Computed values

Within r²SCAN, Mn2Ge (Fmmm) is found to have a computed band gap of 0.00 eV.

Within PBEsol, Sn-site Mn in Ca6Sn2O (Fm-3m) (1/8 substitution) (remark: doubtful) is found to have a substitutional energy of 4.33 eV.

A neutral Br vacancy in InSb2O4Br (P4/mmm) (32-atom cell) was studied in TM (remark: doubtful), where its total magnetic moment per cell equals 0.000 μB and its max. atomic spin moment ms equals 0.000 μB.

The neutral K vacancy in KTlTe5 (Cm) (28-atom supercell, elemental reference states) was studied in HSE06 (remark: doubtful: it includes the strain energy of another functional's geometry), where its defect formation enthalpy ΔHf equals 2.61 eV.